DFT (PBEsol) predicts that the (1 1 0) facet of MgSc2Ni (P4/mmm) (d_slab = 4.5 Å) has a surface energy of 1.18 J/m^2.